Simulation summary

Formula  Symmetry  Theory  Result
ZnAl4Si  I41/amd, tetragonal  r2SCAN  bulk resistivity at room temperature 14 uOhm cm
Sc4PdAg  Cmmm, orthorhombic  r2SCAN  heat of formation -0.3 eV/atom